First-principles data

Formula & Symmetry & System & Method & Remark & Phonon-limited resistivity at 300 K [μΩ cm] & expt. \\
\hline
PdNiGe & P4/nmm & +0.5% uniaxial strain along [001] & DFT (r2SCAN) & - & 12 & - \\
YTiPt & P4/nmm & - & DFT (r2SCAN) & - & 48 & - \\
ReGe & P2$_{1}$3 & constrained to the ReSi lattice & DFT (PBEsol) & - & 52 & - \\
Sr$_{2}$CdSi & Amm2 & constrained to the Sr$_{2}$InSi lattice & DFT (r2SCAN) & doubtful & 124 & - \\
NbTa$_{2}$ & Fd$\bar{3}$m & - & DFT (r2SCAN) & - & 81 & - \\
MgRu2Al3 & P4/mmm & - & DFT (PBEsol) & - & 8 & - \\
RuCoNiAl$_{3}$ & P4mm & -2% (001) biaxial strain & DFT (r2SCAN) & - & 9 & - \\
Ti3C2Ge & P63/mmc & +0.8% biaxial strain in the (0001) plane & DFT (r2SCAN) & - & 17 & unstrained Ti3C2Ge (MAX phase, P63/mmc): resistivity 28 μΩ cm (300 K, residual resistivity ratio 5.6) \\
Sc$_{3}$RuGa$_{2}$Al$_{3}$ & P$\bar{6}$2m & - & DFT (r2SCAN) & - & 26 & - \\
V$_{5}$RuSi$_{2}$ & P$\bar{4}$m2 & constrained to the V$_{5}$RuGe$_{2}$ lattice & DFT (PBEsol) & - & 52 & - \\
BaPdGeSi2 & I4mm, tetragonal & - & DFT (PBEsol) & - & 22 & - \\
HfMoN$_{2}$ & Pmma & - & DFT (r2SCAN) & - & 30 & - \\
Pt$_{2}$CuAl$_{4}$ & P4/mmm & - & DFT (PBEsol) & - & 9 & - \\
HfTiSi & P4/nmm & - & DFT (r2SCAN) & - & 34 & - \\
ScNb2Al4 & I4/mmm & - & DFT (PBEsol) & - & 25 & - \\
VW & Amm2 & constrained to the TiW lattice & DFT (PBEsol) & - & 16 & - \\